| formula | case | theory | remark | BE(Hf 4f7/2) relative to E_vac of the surface prior to adsorption (single-line experimental calibration) [eV] |
|---|---|---|---|---|
| hydroxylated monoclinic HfO2(001), with 7.6 bridging OH per nm² | surface Hf atom (bonded to 6 O, and to N of the adsorbate; 1.1 Å below the adsorbate-free surface's top heavy atom) beside intact adsorbed pyridine, coverage 0.95 per nm² | HSE06 ΔSCF on r²SCAN+rVV10 geometries | its lab check passed, but had no case like this; its calibration, in a metal, may not carry over; less sure for a transition metal in a compound | 21.32 |